First-principles data

Task: estimate the r2SCAN+rVV10 result for the reaction Al-O + HF → Al-F + H-O of one molecule with one Al-O bond in non-crystalline Al₂O₃ (for one 1.85 Å Al–O bond chosen for its low-energy transition state, attacked Al coordinated by 5 O, leaving O by 3 Al, Al–O–Al angles 92° and 145° to that bond) (remark: this method missed its lab check on reaction energies; a learned potential made the glass; the search is unsure in glasses with a metal; the attacked bond doesn't fully break).
Answer: Gibbs free energy of reaction at 25 °C with each gas at 1 bar -0.13 eV, Gibbs free energy of reaction at 400 °C with each gas at 1 bar 0.46 eV and Gibbs free energy of reaction at 900 °C with each gas at 1 bar 1.22 eV

Q: What does r2SCAN+rVV10 give for the reaction Si-N + H2O → Si-OH + H-N of one molecule with one Si-N bond in non-crystalline Hf₂Si₂O₅N₂ (at one 1.78 Å bond picked for a low transition state and for a low product, with the attacked Si bonded to 3 O and 1 N, and the leaving N to 3 Si at angles of 116° and 120° to the bond) (remark: this method missed its lab check on reaction energies; a learned potential made the glass; the search is unsure in glasses with a metal)?
A: The Gibbs free energy of reaction at 25 °C with each gas at 1 bar is -1.80 eV, the Gibbs free energy of reaction at 400 °C with each gas at 1 bar is -1.15 eV and the Gibbs free energy of reaction at 900 °C with each gas at 1 bar is -0.32 eV.

Q: What does r2SCAN+rVV10 give for the reaction Si-F + H2O → Si-OH + HF of one molecule with one Si-F bond in FSG dielectric (SiOF) with [F] = 7 at.% (Si₃₆F₈O₆₈) (at one typical bond of length 1.58 Å, where the Si under attack is bound to F at 1.58 Å and three O at 1.60, 1.60 and 1.63 Å, and the departing F to 1 Si) (remark: this method missed its lab check on reaction energies; the glass is a bond-switching model)?
A: The change in Gibbs free energy for reaction plus byproduct release to the gas at 1 bar per gaseous species and 25 °C is 0.32 eV, the change in Gibbs free energy for reaction plus byproduct release to the gas at 1 bar per gaseous species and 400 °C is 0.34 eV and the change in Gibbs free energy for reaction plus byproduct release to the gas at 1 bar per gaseous species and 900 °C is 0.36 eV.

Task: estimate the r2SCAN+rVV10 result for the reaction Si-H + H2S → Si-SH + H2 of one molecule with one Si-H bond in amorphous Si₃₆N₂₂C₂₈H₅₄ (SiCN:H, [H] = 39 at.%) (at one 1.5 Å bond picked for a low product, with the attacked Si bonded to 1 H, 1 N and 2 C, and the leaving H to 1 Si) (remark: this method missed its lab check on reaction energies; the glass is a bond-switching model).
Answer: change in Gibbs free energy for reaction plus byproduct release to the gas at 1 bar per gaseous species and 25 °C -0.76 eV, change in Gibbs free energy for reaction plus byproduct release to the gas at 1 bar per gaseous species and 400 °C -0.63 eV and change in Gibbs free energy for reaction plus byproduct release to the gas at 1 bar per gaseous species and 900 °C -0.51 eV

Q: What does r2SCAN+rVV10 give for the reaction Si-CH3 + HF → Si-F + CH4 of one molecule with one Si-CH3 bond in porous organosilicate glass (SiCOH) with two methyl groups to three Si (modelled as Si27C18O45H54) (at one 1.84 Å bond picked as typical, with the attacked Si bonded to 3 O and 1 C, and the leaving C to 3 H and 1 Si at angles of 111°, 111° and 111° to the bond) (remark: this method missed its lab check on reaction energies; the glass is a bond-switching model)?
A: The change in Gibbs free energy for reaction plus byproduct release to the gas at 1 bar per gaseous species and 25 °C is -1.44 eV, the change in Gibbs free energy for reaction plus byproduct release to the gas at 1 bar per gaseous species and 400 °C is -1.39 eV and the change in Gibbs free energy for reaction plus byproduct release to the gas at 1 bar per gaseous species and 900 °C is -1.28 eV.

Task: estimate the r2SCAN+rVV10 result for the reaction Si-O + HF → Si-F + H-O of one molecule with one Si-O bond in phosphosilicate glass with one P to eight Si (modelled as Si32P4O74) (at one 1.62 Å bond picked for a low transition state, with the attacked Si bonded to 4 O, and the leaving O to 2 Si at an angle of 132° to the bond) (remark: this method missed its lab check on reaction energies; the glass is a bond-switching model).
Answer: Gibbs free energy of reaction at 25 °C with each gas at 1 bar -0.12 eV, Gibbs free energy of reaction at 400 °C with each gas at 1 bar 0.44 eV and Gibbs free energy of reaction at 900 °C with each gas at 1 bar 1.16 eV

Task: estimate the r2SCAN+rVV10 result for the reaction Si-Si + H2O → Si-OH + H-Si of one molecule with one Si-Si bond in hydrogenated amorphous Si network (H₁₂Si₁₀₈) in which 10% of the atoms are H (at one 2.43 Å bond picked for a low transition state and for a low product, with the attacked Si bonded to 4 Si, and the leaving Si to 4 Si at angles of 62°, 91° and 119° to the bond) (remark: this method missed its lab check on reaction energies; a learned potential made the glass; some cells of the glass have a lower form).
Answer: Gibbs free energy of reaction at 25 °C with each gas at 1 bar -1.44 eV, Gibbs free energy of reaction at 400 °C with each gas at 1 bar -0.85 eV and Gibbs free energy of reaction at 900 °C with each gas at 1 bar -0.11 eV

Task: estimate the r2SCAN+rVV10 result for the reaction Si-C + H2O → Si-OH + H-C of one molecule with one Si-C bond in SiBCN glass (H atomic fraction 8%, model stoichiometry Si₂₈B₂₄N₅₄C₈H₁₀) (one 1.82 Å bond picked for low TS energy, with 3 N and 1 C on the attacked Si and 1 B and 2 Si on the leaving C, whose other bonds make 106° and 133° with the reacting bond) (remark: this method missed its lab check on reaction energies; the glass is a bond-switching model; other bonds change too; this glass's gap and easiest reactions may be those of defects; the attacked bond doesn't fully break; counted from a lower form of the glass).
Answer: Gibbs free energy of reaction at 25 °C with each gas at 1 bar -0.36 eV, Gibbs free energy of reaction at 400 °C with each gas at 1 bar 0.26 eV and Gibbs free energy of reaction at 900 °C with each gas at 1 bar 1.05 eV

Q: What does r2SCAN+rVV10 give for the reaction Si-H + NH3 → Si-NH2 + H2 of one molecule with one Si-H bond in Si₄₀C₄₄H₆₀ model of a-SiC:H at 42 at% H (at one 1.48 Å bond picked as typical, with the attacked Si bonded to 1 H, 1 C and 2 Si, and the leaving H to 1 Si) (remark: this method missed its lab check on reaction energies; the glass is a bond-switching model)?
A: The change in Gibbs free energy for reaction plus byproduct release to the gas at 1 bar per gaseous species and 25 °C is 0.25 eV, the change in Gibbs free energy for reaction plus byproduct release to the gas at 1 bar per gaseous species and 400 °C is 0.36 eV and the change in Gibbs free energy for reaction plus byproduct release to the gas at 1 bar per gaseous species and 900 °C is 0.44 eV.

Task: estimate the r2SCAN+rVV10 result for the reaction Si-N + HF → Si-F + H-N of one molecule with one Si-N bond in amorphous Si₄₆N₃₂C₂₆H₂₈ (SiCN:H, [H] = 21 at.%) (for one 1.79 Å bond chosen to give a low-energy product, with 1 H plus 3 N around the Si under attack and 3 Si around the leaving N, at 89° and 120° to the bond) (remark: this method missed its lab check on reaction energies; the glass is a bond-switching model; this glass's gap and easiest reactions may be those of defects).
Answer: Gibbs free energy of reaction at 25 °C with each gas at 1 bar -1.66 eV, Gibbs free energy of reaction at 400 °C with each gas at 1 bar -1.07 eV and Gibbs free energy of reaction at 900 °C with each gas at 1 bar -0.32 eV